Simulation summary

* amorphous Ga-Zn-O with Ga:Zn = 1:5, Zn atom (bonded to 4 O; 2.56 Å from the defect) at interstitial H (charge -1; as a hydroxyl; nearest metals Zn at 2.3 Å, Zn at 2.4 Å, Zn at 2.6 Å, Ga at 2.6 Å and Zn at 2.6 Å): HSE06 on r²SCAN geometries (remark: such values missed their lab check; a learned potential made the glass; metals trap two of the electrons, and in HSE06 such forms are almost never as stable as charge +1; includes a lasting rearrangement of the glass) ⁶⁷Zn quadrupole coupling constant (C_Q) 21.8 MHz